Calculated properties

One triplet O2 molecule in hydrogenated amorphous silicon carbonitride (SiCN:H) with 21% H (modelled as Si46N32C26H28) (at one cell's lowest site, centred 2.54 Å from the nearest atom of the undisturbed glass, closest contact O to H 2.47 Å) was studied in r2SCAN+rVV10 (remark: not checked against measurements; the glass is a bond-switching model; the search can miss sites where the gas takes an electron or reacts; for the intact gas, which may also react with the glass), where its solution energy (relative to the free gas, negative if bound) equals -0.33 eV and its ZPE correction to E_sol equals 0.01 eV.
One He atom in standard-density a-SiO2 network prepared by the bond-switch technique (deepest energy well in a single cell, centered 3.07 Å from the closest atom of the undisturbed matrix, with a closest contact of 3.08 Å between He and O) was studied in rev-vdW-DF2 on r2SCAN+rVV10 geometries (remark: not checked against measurements; the glass is a bond-switching model), where its solution energy (relative to the free gas, negative if bound) equals -0.05 eV.
One Ne atom in TiO2 (amorphous) (deepest energy well in a single cell, centered 2.39 Å from the closest atom of the undisturbed matrix, with a closest contact of 2.51 Å between Ne and O) was studied in r2SCAN on r2SCAN+rVV10 geometries (remark: not checked against measurements; a learned potential made the glass), where its solution energy (relative to the free gas, negative if bound) equals 0.31 eV.
A Co-for-Mo substitution in MoN (molybdenum mononitride) in Pnma (rich limits from the elemental reference phases or the onset of spontaneous vacancy formation, neglecting secondary compound phases) was studied in RPBE on r2SCAN geometries (remark: not checked against measurements; the perfect host can distort, which makes this less sure), where its solution energy of Co under Mo-rich conditions, relative to bulk Co equals 1.36 eV and its solution energy of Co under N-rich conditions, relative to bulk Co equals 0.92 eV.
Within rev-vdW-DF2 on r2SCAN+rVV10 geometries, one HF molecule in hydrogenated amorphous carbon (a-C:H, 36 at.% H, C96H54 cell) (deepest energy well in a single cell, centered 2.75 Å from the closest atom of the undisturbed matrix, with a closest contact of 2.04 Å between H and C) (remark: not checked against measurements; the glass is a bond-switching model) is found to have a solution energy (relative to the free gas, negative if bound) of -0.54 eV.
Within RPBE on rescaled r2SCAN geometries, interstitial N in TiAl in P4/mmm (most stable site, N next to 2 Al and 4 Ti, N taken from NH3 with release of H2) (remark: not checked against measurements; run without spin, though r2SCAN would give the crystal moments) is found to have a dissolution energy neglecting zero-point vibrations of -0.86 eV and an E_sol incl. r2SCAN ZPE of -1.27 eV.
Interstitial Co in Ti5Si3 in P63/mcm was studied in optB86b-vdW on r2SCAN geometries (remark: not checked against measurements), where its Co defect formation energy (reference: elemental bulk Co) equals 0.31 eV.
Cu on N's site in WN in Pm-3m (rich limits set by the pure elements or spontaneous vacancies, ignoring other compounds) was studied in optB86b-vdW on r2SCAN geometries (remark: not checked against measurements), where its solution energy of Cu under W-rich conditions, relative to bulk Cu equals 2.39 eV and its solution energy of Cu under N-rich conditions, relative to bulk Cu equals 3.48 eV.
Within RPBE on r2SCAN geometries, an Al-for-N substitution in Ta5N6 in P63/mcm (remark: not checked against measurements) is found to have an Al impurity formation energy, referenced to bulk Al and N2 of 2.55 eV.
O bound to the Si vacancy in CoSi (cobalt monosilicide) in P213 (O with 1 Si and 3 Co neighbors, including Si vacancy formation, chemical potentials from gaseous O2 for O and the pure element for Si) was studied in r2SCAN+rVV10 on rescaled r2SCAN geometries (remark: not checked against measurements), where its dissolution energy neglecting zero-point vibrations equals 1.90 eV and its E_sol incl. r2SCAN ZPE equals 1.94 eV.
Within r2SCAN, Ru on Ta's site in Ta2N in P-31m (rich limits set by the pure elements or spontaneous vacancies, ignoring other compounds) (remark: not checked against measurements) is found to have a solution energy of Ru under Ta-rich conditions, relative to bulk Ru of 2.25 eV and a solution energy of Ru under N-rich conditions, relative to bulk Ru of 0.70 eV.
I trapped at a vacancy of Cu in CuAl2 in I4/mcm (I next to 3 Cu and 10 Al, one Al atom moved from its own site to a site of Cu, including the vacancy's formation, I taken from I2 gas, removed Cu referred to the pure element) was studied in r2SCAN+rVV10 on rescaled r2SCAN geometries (remark: not checked against measurements), where its dissolution energy neglecting zero-point vibrations equals 3.37 eV and its E_sol incl. r2SCAN ZPE equals 3.39 eV.
Within r2SCAN, an excess Mg atom dissolved in porous OSG (SiCOH) at two methyl groups per three Si (total charge +2, E_F halfway between the band edges, sample mean over cells with the metal at each cell's lowest-energy site) (remark: not checked against measurements; the glass is a bond-switching model) is found to have a formation energy in the Mg-rich limit (bulk Mg reference) of 0.83 eV and a solution energy relative to an isolated Mg atom of -0.88 eV.
Within r2SCAN, amorphous Ta50Si20N30 with one added Li atom (optimized from starting points in the largest free-volume pockets, avg. over sites) (remark: not checked against measurements; a learned potential made the glass) is found to have a formation energy in the Li-rich limit (bulk Li reference) of -0.04 eV.
Within r2SCAN+rVV10, one H2O molecule in a-SiN:H with 20 at.% H (Si44N62H26 model) (deepest energy well in a single cell, centered 2.12 Å from the closest atom of the undisturbed matrix, with a closest contact of 1.88 Å between H and N) (remark: not checked against measurements; the glass is a bond-switching model; for the intact gas, which may also react with the glass) is found to have a solution energy (relative to the free gas, negative if bound) of -0.43 eV and a ZPE correction to E_sol of 0.10 eV.
Vacancy-trapped fluorine in Ni (nickel) in Fm-3m (ferromagnetic state, 9-fold Ni-coordinated F, including the cost of creating the vacancy, HF as F source and H2 as by-product) was studied in r2SCAN on rescaled RPBE geometries (remark: not checked against measurements; this functional tends to overestimate metals' moments), where its dissolution energy neglecting zero-point vibrations equals 3.06 eV and its ZPE-corrected solution energy (ZPE from RPBE) equals 2.97 eV.